DFT results

| Compound | Symmetry | System | Functional | Remark | Surface formation energy [J/m^2] |
|---|---|---|---|---|---|
| RhIr | Pmmn, orthorhombic | (010)-oriented surface, 11.4 Å film | SevenNet-l3i5 (machine-learned potential) | - | 2.09 |
| TiTa2Si2 | P4/mbm | (100) surface, 6.6 Å film | PET-OMat-S (machine-learned potential) | - | 2.61 |
| LaPt2Ga | P63/mmc | (11-20) surface, 10.9 Å film | r2SCAN+SOC | doubtful: it includes the strain energy of another functional's geometry | 1.23 |
| Cu2LaP2 | I4/mmm, tetragonal | (100)-oriented surface, 7.7 Å film | PET-MAD-S 1.6 (machine-learned potential) | - | 1.18 |
| NiPdCo4 | Amm2, orthorhombic | (010)-oriented surface, 6.4 Å film | r2SCAN | - | 2.13 |
| Pd3Co | R-3m, rhombohedral | (11-20)-oriented surface, 5.4 Å film | SevenNet-0 (machine-learned potential) | - | 1.61 |
| Ta5Co | Cmmm | (010) surface, 13.3 Å film | HSE06 | doubtful: it includes the strain energy of another functional's geometry | 2.74 |
| IrCo4Ag3 | P3m1 | (11-20) surface, 6.7 Å film | r2SCAN+rVV10 | doubtful: it includes the strain energy of another functional's geometry | 1.85 |
| Sn3CdSe4 | P4/mmm, tetragonal | (110)-oriented surface, 8.8 Å film | PBEsol | - | 0.29 |
| Cu8P | I4/mmm, tetragonal | (100)-oriented surface, 7.6 Å film | r2SCAN | - | 1.50 |
| Ni5Si | Cmmm, orthorhombic | (010)-oriented surface, 15.3 Å film | HSE06 | doubtful: it includes the strain energy of another functional's geometry | 2.45 |
| Zn6Se5Te | P31m, trigonal | (10-10)-oriented surface, 12.1 Å film | r2SCAN | - | 0.36 |
| Ga2Mn2Sc2C | C2/m, monoclinic | (100)-oriented surface, 13.0 Å film | MACE-MPA-0 (machine-learned potential) | - | 1.75 |
| LaYAsSb | R3m | (11-20) surface, 8.6 Å film | r2SCAN | - | 1.11 |
| InAu3Sb2 | I4/mmm, tetragonal | (100)-oriented surface, 5.9 Å film | PET-OMAD-S (machine-learned potential) | - | 0.64 |
| Fe2Si | P-62m, hexagonal | (10-10)-oriented surface, 11.1 Å film | PBEsol | - | 2.65 |